Calculated properties

At the ωB97X-D3(BJ) level, the homogeneous gas-phase silylation step CuCl + SiH4 → Cu(SiH3) + HCl shows a r_Cu–Si (new bond in product 1) of 2.25 Å, a Cu-Si Mayer BO (bond formed, product 1) of 1.07, a Hirshfeld partial charge on the Cu atom of the first product of 0.23 e, a r_H–Cl (new bond in product 2) of 1.28 Å and a H–Cl Mayer bond order in the second product (new bond) of 0.99.
According to ωB97X-D3(BJ), the homogeneous gas-phase silylation step CuI + SiH4 → Cu(SiH3) + HI has a r_Cu–Si (new bond in product 1) of 2.25 Å, a Cu-Si Mayer BO (bond formed, product 1) of 1.07, a Hirshfeld partial charge on the Cu atom of the first product of 0.23 e, a r_H–I (new bond in product 2) of 1.61 Å and a H–I Mayer bond order in the second product (new bond) of 0.99.